Formula, Case, Functional, Remark, Minimum Ir-Ir bond length between adsorbate and surface [Å], Minimum adsorbate–surface C–Ir distance [Å], "r_max(C–C), adsorbate-internal bonds [Å]", d_max(Ir-C) within the adsorbate [Å]
Ir(MeCp)(chd) adsorbed on Ir(100), "chd: 1,3-cyclohexadiene", rev-vdW-DF2, "an adsorbate's ring lies on the surface, and has nearly left its metal", 2.65, 2.10, 1.54, 2.24